amorphous Si3N4 with 4.3 NH2 and 4.3 NH per nm², reaction N-H* + HfCp(NMe2)3 → N-Hf(C5H5)(NMe2)2* + HNMe2 (HfCp(NMe2)3 = (cyclopentadienyl)tris(dimethylamido)hafnium) at a full inhibitor layer of butanal (bound by butanal → C4H8O*; 0.9 per nm²), 1.16 nm² cell, gas at 10 Pa / transition-state theory on optB88-vdW//r2SCAN+rVV10 (remark: not checked against measurements; its edge-sharing tetrahedra may be unusually reactive; one patch of a glass that a learned potential made; the slab has a lower form; with estimated vibrations) / log10(r$_{net}$ / s⁻¹) per site at 150 °C, competing reactions neglected 2.3 / log10(r$_{net}$ / s⁻¹) per site at 250 °C, competing reactions neglected 1.4 / log10(r$_{net}$ / s⁻¹) per site at 350 °C, competing reactions neglected 0.5